DFT results

| formula | symmetry | functional | result |
|---|---|---|---|
| NaSi | C2/c | G0W0 from r²SCAN | offset of the lowest direct bandgap above the fundamental bandgap in one-shot GW before excitonic corrections 0.08 eV |
| (100) La$_{3}$AlC$_{3}$ surface | Pnma, orthorhombic | r²SCAN+D4 | WF 2.5 eV |
| LaSeS | P2$_{1}$/c, monoclinic | evGW0 | calculated energy band gap 0.6 eV |
| Y$_{2}$Cu$_{3}$Al$_{5}$ | Ibam, orthorhombic | r2SCAN | bulk modulus K 96 GPa |